Q: What does MACE-MPA-0 (machine-learned potential) give for SnCuO₃ (C2/m, monoclinic)?
A: The shear modulus (Hill average) is 34.35 GPa, the Young's modulus (Hill average) is 90.94 GPa, the Poisson's ratio (Hill average) is 0.324, the longitudinal speed of sound in a polycrystal is 4.802 km/s, the transverse speed of sound in a polycrystal is 2.452 km/s and the elastic Debye temperature is 344.5 K.

Task: estimate the CHGNet 0.3.0 (machine-learned potential) result for BiRuO3 (R3c) (remark: doubtful: it relaxed to a cell whose proportions differ from the given one's by over 8%).
Answer: shear modulus (Hill average) 23.65 GPa, Young's modulus (Hill average) 66.81 GPa, elastic constant C11 187.5 GPa, elastic constant C12 149.9 GPa, elastic constant C13 101.9 GPa and elastic constant C33 125.9 GPa

Task: estimate the SevenNet-l3i5 (machine-learned potential) result for Pd₃PtGe₂Ga₂ (Pm, monoclinic).
Answer: shear modulus (Hill average) 22.65 GPa and Young's modulus (Hill average) 63.68 GPa

Task: estimate the PET-OMAD-S (machine-learned potential) result for Al₃Tl₃Zr₂ (P4̄m2, tetragonal).
Answer: shear modulus (Hill average) 31.52 GPa, Young's modulus (Hill average) 83.97 GPa, elastic constant C11 117.2 GPa, elastic constant C12 67.07 GPa, elastic constant C13 66.60 GPa and elastic constant C33 115.5 GPa

Q: What does Stillinger-Weber (force field) give for HgZnSSe (R3m, rhombohedral)?
A: The shear modulus (Hill average) is 28.27 GPa, the Young's modulus (Hill average) is 74.82 GPa, the elastic constant C11 is 110.9 GPa, the elastic constant C12 is 51.19 GPa, the elastic constant C13 is 48.55 GPa and the elastic constant C33 is 117.2 GPa.

Task: estimate the PET-OMat-S (machine-learned potential) result for NiCo₂Cu (P6̄m2, hexagonal).
Answer: shear modulus (Hill average) 75.08 GPa, Young's modulus (Hill average) 198.6 GPa, elastic constant C11 308.1 GPa, elastic constant C12 156.6 GPa, elastic constant C13 104.3 GPa and elastic constant C33 330.5 GPa

Q: What does PBEsol give for ZnMgO₂ (Pmm2, orthorhombic)?
A: The shear modulus (Hill average) is 42.41 GPa and the Young's modulus (Hill average) is 115.0 GPa.

Task: estimate the MACE-MPA-0 (machine-learned potential) result for Al₂Ni₇Ge₂ (P6̄m2, hexagonal).
Answer: shear modulus (Hill average) 56.80 GPa, Young's modulus (Hill average) 151.9 GPa, elastic constant C11 258.7 GPa, elastic constant C12 163.7 GPa, elastic constant C13 71.87 GPa and elastic constant C33 274.4 GPa